Calculated properties

Calculations on monoclinic K3LaAc2S6 (C2/m) with r2SCAN with spin–orbit coupling yield a spin splitting ΔEVB of 0.00 meV, a valence-band spin-splitting strength αv of 0.00 eV Å, a conduction-band spin splitting of 0.00 meV and a spin-splitting parameter α of the conduction band of 0.00 eV Å. With r2SCAN with spin–orbit coupling, we obtain for TlBr4 (C2/m) a spin splitting ΔEVB of 0.00 meV, a valence-band spin-splitting strength αv of 0.00 eV Å, a conduction-band spin splitting of 0.00 meV and a spin-splitting parameter α of the conduction band of 0.00 eV Å. Calculations on monoclinic Cs4Zr3Se14 (C2/c) with r2SCAN with spin–orbit coupling yield a spin splitting ΔEVB of 0.00 meV, a valence-band spin-splitting strength αv of 0.00 eV Å, a conduction-band spin splitting of 0.00 meV and a spin-splitting parameter α of the conduction band of 0.00 eV Å. Calculations on K2CaH4 (I4/mmm) with r2SCAN with spin–orbit coupling yield a spin splitting ΔEVB of 0.00 meV, a valence-band spin-splitting strength αv of 0.00 eV Å, a conduction-band spin splitting of 0.00 meV and a spin-splitting parameter α of the conduction band of 0.00 eV Å. Calculations on YO (P-3m1) with r2SCAN with spin–orbit coupling yield a spin splitting ΔEVB of 0.00 meV, a valence-band spin-splitting strength αv of 0.00 eV Å, a conduction-band spin splitting of 0.00 meV and a spin-splitting parameter α of the conduction band of 0.00 eV Å. With r2SCAN with spin–orbit coupling, we obtain for triclinic KMo2SbO8 (P-1) a spin splitting ΔEVB of 0.00 meV, a valence-band spin-splitting strength αv of 0.00 eV Å, a conduction-band spin splitting of 0.00 meV and a spin-splitting parameter α of the conduction band of 0.00 eV Å. With r2SCAN with spin–orbit coupling, we obtain for trigonal CsNaSeF6 (P312) a spin splitting ΔEVB of 16 meV and a conduction-band spin splitting of 240 meV. Calculations on rhombohedral AgBiS2 (silver bismuth sulfide) (R-3m) with r2SCAN with spin–orbit coupling yield a spin splitting ΔEVB of 0.00 meV, a valence-band spin-splitting strength αv of 0.00 eV Å, a conduction-band spin splitting of 0.00 meV and a spin-splitting parameter α of the conduction band of 0.00 eV Å. With r2SCAN with spin–orbit coupling, we obtain for triclinic Rb2PbO2 (P-1) a spin splitting ΔEVB of 0.00 meV, a valence-band spin-splitting strength αv of 0.00 eV Å, a conduction-band spin splitting of 0.00 meV and a spin-splitting parameter α of the conduction band of 0.00 eV Å. With r2SCAN with spin–orbit coupling, we obtain for monoclinic Li4PtGeO6 (C2) a spin splitting ΔEVB of 26 meV, a valence-band spin-splitting strength αv of 0.19 eV Å, a conduction-band spin splitting of 28 meV and a spin-splitting parameter α of the conduction band of 0.13 eV Å. With r2SCAN with spin–orbit coupling, we obtain for orthorhombic RbF·H2O (Pnma) a spin splitting ΔEVB of 0.00 meV, a valence-band spin-splitting strength αv of 0.00 eV Å, a conduction-band spin splitting of 0.00 meV and a spin-splitting parameter α of the conduction band of 0.00 eV Å. Calculations on cubic Cu6GeMoS8 (F-43m) with r2SCAN with spin–orbit coupling yield a spin splitting ΔEVB of 4 meV, a valence-band spin-splitting strength αv of 0.12 eV Å and a conduction-band spin splitting of 0.00 meV. Calculations on monoclinic SrSnGe2S6 (C2/c) with r2SCAN with spin–orbit coupling yield a spin splitting ΔEVB of 0.00 meV, a valence-band spin-splitting strength αv of 0.00 eV Å, a conduction-band spin splitting of 0.00 meV and a spin-splitting parameter α of the conduction band of 0.00 eV Å. With r2SCAN with spin–orbit coupling, we obtain for hexagonal RbNaSeO4 (P6_3) a spin splitting ΔEVB of 10 meV, a valence-band spin-splitting strength αv of 0.09 eV Å and a conduction-band spin splitting of 0.00 meV. Calculations on rhombohedral Li3RhO3 (R-3) with r2SCAN with spin–orbit coupling yield a spin splitting ΔEVB of 0.00 meV, a valence-band spin-splitting strength αv of 0.00 eV Å, a conduction-band spin splitting of 0.00 meV and a spin-splitting parameter α of the conduction band of 0.00 eV Å. Calculations on cubic TlCl (thallium chloride) (Pm-3m) with r2SCAN with spin–orbit coupling yield a spin splitting ΔEVB of 0.00 meV, a valence-band spin-splitting strength αv of 0.00 eV Å, a conduction-band spin splitting of 0.00 meV and a spin-splitting parameter α of the conduction band of 0.00 eV Å. With r2SCAN with spin–orbit coupling, we obtain for orthorhombic Cs2PbO3 (Cmcm) a spin splitting ΔEVB of 0.00 meV, a valence-band spin-splitting strength αv of 0.00 eV Å, a conduction-band spin splitting of 0.00 meV and a spin-splitting parameter α of the conduction band of 0.00 eV Å. Calculations on triclinic C14H14ClN (P-1) with r2SCAN with spin–orbit coupling yield a spin splitting ΔEVB of 0.00 meV, a valence-band spin-splitting strength αv of 0.00 eV Å, a conduction-band spin splitting of 0.00 meV and a spin-splitting parameter α of the conduction band of 0.00 eV Å. With r2SCAN with spin–orbit coupling, we obtain for orthorhombic La3BiSe6 (Cmc2_1) a spin splitting ΔEVB of 0.00 meV, a valence-band spin-splitting strength αv of 0.13 eV Å, a conduction-band spin splitting of 120 meV and a spin-splitting parameter α of the conduction band of 0.72 eV Å. Calculations on C12H12N2O2S2 (P21/c) with r2SCAN with spin–orbit coupling yield a spin splitting ΔEVB of 0.00 meV, a valence-band spin-splitting strength αv of 0.00 eV Å, a conduction-band spin splitting of 0.00 meV and a spin-splitting parameter α of the conduction band of 0.00 eV Å. With r2SCAN with spin–orbit coupling, we obtain for monoclinic Ba(N3)2 (barium azide) (P2_1/m) a spin splitting ΔEVB of 0.00 meV, a valence-band spin-splitting strength αv of 0.00 eV Å, a conduction-band spin splitting of 0.00 meV and a spin-splitting parameter α of the conduction band of 0.00 eV Å. Calculations on monoclinic Cs8O3Cl2 (C2/m) with r2SCAN with spin–orbit coupling yield a spin splitting ΔEVB of 0.00 meV, a valence-band spin-splitting strength αv of 0.00 eV Å, a conduction-band spin splitting of 0.00 meV and a spin-splitting parameter α of the conduction band of 0.00 eV Å. Calculations on orthorhombic TlAgThSe3 (Cmcm) with r2SCAN with spin–orbit coupling yield a spin splitting ΔEVB of 0.00 meV, a valence-band spin-splitting strength αv of 0.00 eV Å, a conduction-band spin splitting of 0.00 meV and a spin-splitting parameter α of the conduction band of 0.00 eV Å. Calculations on monoclinic K3Ca2BiO6 (C2/m) with r2SCAN with spin–orbit coupling yield a spin splitting ΔEVB of 0.00 meV, a valence-band spin-splitting strength αv of 0.00 eV Å, a conduction-band spin splitting of 0.00 meV and a spin-splitting parameter α of the conduction band of 0.00 eV Å.